Calculated properties

We ran r2SCAN+rVV10 on triclinic C18H12CuIN6S2 (P-1, #2) and found that its absolute value of the nuclear quadrupole coupling constant of iodine is 452 MHz and its highest ν_NQR(I) is 128 MHz.
When orthorhombic copper scandium tin sulfide CuScSn2S5 (Cmc21, #36) is calculated with r2SCAN, the absolute value of the nuclear quadrupole coupling constant of scandium is 5.68 MHz and the highest ν_NQR(Sc) is 1.19 MHz.
We ran r2SCAN on TiPd9Al2 (P4/mmm) and found that its absolute value of the nuclear quadrupole coupling constant of aluminum is 0.167 MHz and its highest ν_NQR(Al) is 0.050 MHz.
We ran r2SCAN+U on tetragonal lutetium plutonium oxide LuPuO4 (P4/mmm, #123) and found that its absolute value of the nuclear quadrupole coupling constant of oxygen is 1.99 MHz and its highest ν_NQR(O) is 0.533 MHz.
We ran r2SCAN on tetragonal Ti-Pt-In compound Ti2Pt2In (P4/mbm, #127) and found that its absolute value of the nuclear quadrupole coupling constant of indium is 130 MHz and its highest ν_NQR(In) is 21.7 MHz.
We ran r2SCAN+U on monoclinic Mn2NbO3(PO4) (Cm, #8) and found that its absolute value of the nuclear quadrupole coupling constant of niobium is 67.2 MHz, its highest ν_NQR(Nb) is 10.3 MHz, its EFG Vzz (P) is 2.59 ×10²¹ V/m² and its (Vxx − Vyy)/Vzz at the P site is 0.57.
When hexagonal La-Mg compound LaMg3 (P63/mmc, #194) is calculated with r2SCAN, the absolute value of the nuclear quadrupole coupling constant of magnesium is 3.59 MHz and the highest ν_NQR(Mg) is 0.956 MHz.
When orthorhombic Pd-Cu-Al compound Pd2Cu5Al (Pbam, #55) is calculated with r2SCAN, the absolute value of the nuclear quadrupole coupling constant of aluminum is 6.43 MHz and the highest ν_NQR(Al) is 1.93 MHz.
We ran r2SCAN+rVV10 on LiClO2 (P42/ncm) and found that its absolute value of the nuclear quadrupole coupling constant of chlorine is 106 MHz, its highest ν_NQR(Cl) is 54.9 MHz, its EFG Vzz (O) is 24.2 ×10²¹ V/m², its (Vxx − Vyy)/Vzz at the O site is 0.33, its absolute value of the nuclear quadrupole coupling constant of oxygen is 15.0 MHz and its highest ν_NQR(O) is 4.40 MHz.
When rhombohedral strontium indium aluminum oxide Sr3InAlO6 (R-3c, #167) is calculated with r2SCAN, the absolute value of the nuclear quadrupole coupling constant of indium is 219 MHz, the highest ν_NQR(In) is 36.5 MHz, the EFG Vzz (Al) is -0.34 ×10²¹ V/m², the (Vxx − Vyy)/Vzz at the Al site is 0.00, the absolute value of the nuclear quadrupole coupling constant of aluminum is 1.20 MHz and the highest ν_NQR(Al) is 0.360 MHz.
We ran r2SCAN on triclinic ZnInGaSeS3 (P1, #1) and found that its absolute value of the nuclear quadrupole coupling constant of indium is 29.4 MHz, its highest ν_NQR(In) is 4.60 MHz, its EFG Vzz (Ga) is 0.79 ×10²¹ V/m², its (Vxx − Vyy)/Vzz at the Ga site is 0.25, its absolute value of the nuclear quadrupole coupling constant of gallium is 3.26 MHz and its highest ν_NQR(Ga) is 1.65 MHz.
We ran r2SCAN on La8Mg2Al (C2/m) and found that its absolute value of the nuclear quadrupole coupling constant of aluminum is 1.72 MHz and its highest ν_NQR(Al) is 0.464 MHz.
We ran r2SCAN on rhombohedral copper magnesium rhodium sulfide Cu2MgRh4S8 (R-3m, #166) and found that its absolute value of the nuclear quadrupole coupling constant of magnesium is 8.77 MHz and its highest ν_NQR(Mg) is 2.63 MHz.
When monoclinic lithium magnesium ruthenium oxide Li2MgRuO4 (P2/m, #10) is calculated with r2SCAN, the absolute value of the nuclear quadrupole coupling constant of ruthenium is 112 MHz and the highest ν_NQR(Ru) is 33.5 MHz.
When rhombohedral cesium potassium copper phosphide Cs2KCu3P2 (R-3m, #166) is calculated with r2SCAN+rVV10, the absolute value of the nuclear quadrupole coupling constant of potassium is 2.76 MHz, the highest ν_NQR(K) is 1.38 MHz, the EFG Vzz (Cu) is -10.8 ×10²¹ V/m², the (Vxx − Vyy)/Vzz at the Cu site is 0.13, the absolute value of the nuclear quadrupole coupling constant of copper is 57.4 MHz and the highest ν_NQR(Cu) is 28.8 MHz.
When BaScPt2Zn (I-4m2) is calculated with r2SCAN, the absolute value of the nuclear quadrupole coupling constant of scandium is 11.1 MHz, the highest ν_NQR(Sc) is 2.38 MHz, the EFG Vzz (Zn) is 1.44 ×10²¹ V/m², the (Vxx − Vyy)/Vzz at the Zn site is 0.00, the absolute value of the nuclear quadrupole coupling constant of zinc is 4.25 MHz and the highest ν_NQR(Zn) is 1.27 MHz.
We ran r2SCAN on tetragonal Dy-Pd-In compound Dy2Pd2In (P4/mbm, #127) and found that its absolute value of the nuclear quadrupole coupling constant of indium is 163 MHz and its highest ν_NQR(In) is 27.1 MHz.
When Cu6MgOF11 (P1) is calculated with r2SCAN+U, the absolute value of the nuclear quadrupole coupling constant of oxygen is 1.23 MHz and the highest ν_NQR(O) is 0.326 MHz.
When trigonal cesium zinc plutonium chloride CsZnPuCl6 (P312, #149) is calculated with r2SCAN+U, the absolute value of the nuclear quadrupole coupling constant of zinc is 1.19 MHz, the highest ν_NQR(Zn) is 0.330 MHz, the EFG Vzz (Cl) is 5.96 ×10²¹ V/m², the (Vxx − Vyy)/Vzz at the Cl site is 0.82, the absolute value of the nuclear quadrupole coupling constant of chlorine is 11.8 MHz and the highest ν_NQR(Cl) is 6.52 MHz.
We ran r2SCAN on ScCrIr2Sb2 (Pmn21) and found that its absolute value of the nuclear quadrupole coupling constant of chromium is 1.15 MHz and its highest ν_NQR(Cr) is 0.631 MHz.
When orthorhombic bismuth indium selenide BiInSe (Pnma, #62) is calculated with r2SCAN+rVV10, the absolute value of the nuclear quadrupole coupling constant of indium is 251 MHz, the highest ν_NQR(In) is 41.9 MHz, the EFG Vzz (Se) is -11.1 ×10²¹ V/m² and the (Vxx − Vyy)/Vzz at the Se site is 0.08.
When monoclinic magnesium vanadium bromide MgVBr4 (P2/m, #10) is calculated with r2SCAN+U+rVV10, the absolute value of the nuclear quadrupole coupling constant of vanadium is 0.150 MHz and the highest ν_NQR(V) is 0.030 MHz.
When orthorhombic Ni6GeSb (Pmm2, #25) is calculated with r2SCAN, the absolute value of the nuclear quadrupole coupling constant of antimony is 15.5 MHz and the highest ν_NQR(Sb) is 4.35 MHz.
When BaCoNpO6 (P312) is calculated with r2SCAN+U, the absolute value of the nuclear quadrupole coupling constant of cobalt is 10.6 MHz, the highest ν_NQR(Co) is 2.28 MHz, the EFG Vzz (Np) is 29.0 ×10²¹ V/m², the (Vxx − Vyy)/Vzz at the Np site is 0.00, the EFG Vzz (O) is 5.42 ×10²¹ V/m² and the (Vxx − Vyy)/Vzz at the O site is 0.80.
We ran r2SCAN on orthorhombic Pd-Cu-Ga compound Pd8CuGa2 (Immm, #71) and found that its absolute value of the nuclear quadrupole coupling constant of gallium is 4.78 MHz and its highest ν_NQR(Ga) is 2.61 MHz.
When hexagonal La-Cu-Ag-In compound La3CuAg2In3 (P-62m, #189) is calculated with r2SCAN, the absolute value of the nuclear quadrupole coupling constant of indium is 125 MHz and the highest ν_NQR(In) is 20.7 MHz.
When tetragonal Ba2LaTeO6 (I4/m, #87) is calculated with r2SCAN, the absolute value of the nuclear quadrupole coupling constant of lanthanum is 1.78 MHz, the highest ν_NQR(La) is 0.381 MHz, the EFG Vzz (Te) is 0.33 ×10²¹ V/m² and the (Vxx − Vyy)/Vzz at the Te site is 0.00.
When NaLi2VS4 (I-42m) is calculated with r2SCAN, the absolute value of the nuclear quadrupole coupling constant of lithium is 0.062 MHz, the highest ν_NQR(Li) is 0.031 MHz, the EFG Vzz (V) is -0.27 ×10²¹ V/m², the (Vxx − Vyy)/Vzz at the V site is 0.00, the absolute value of the nuclear quadrupole coupling constant of vanadium is 0.336 MHz and the highest ν_NQR(V) is 0.072 MHz.
When orthorhombic Ti-Ga-Al compound Ti2GaAl3 (Cmmm, #65) is calculated with r2SCAN, the absolute value of the nuclear quadrupole coupling constant of gallium is 31.2 MHz and the highest ν_NQR(Ga) is 16.1 MHz.
When La2Pd4Sn3Bi (P-4m2) is calculated with r2SCAN, the absolute value of the nuclear quadrupole coupling constant of bismuth is 414 MHz and the highest ν_NQR(Bi) is 69.0 MHz.
We ran r2SCAN on tetragonal barium palladium hydride BaPd2H4 (I41/a, #88) and found that its absolute value of the nuclear quadrupole coupling constant of palladium is 124 MHz, its highest ν_NQR(Pd) is 36.9 MHz, its EFG Vzz (H) is 0.73 ×10²¹ V/m², its (Vxx − Vyy)/Vzz at the H site is 0.59, its absolute value of the nuclear quadrupole coupling constant of hydrogen is 0.051 MHz and its highest ν_NQR(H) is 0.046 MHz.
When monoclinic Sr2Mg(BO3)2 (C2/m, #12) is calculated with r2SCAN, the absolute value of the nuclear quadrupole coupling constant of magnesium is 4.63 MHz, the highest ν_NQR(Mg) is 1.29 MHz, the EFG Vzz (B) is 2.70 ×10²¹ V/m², the (Vxx − Vyy)/Vzz at the B site is 0.04, the absolute value of the nuclear quadrupole coupling constant of boron is 2.65 MHz and the highest ν_NQR(B) is 1.33 MHz.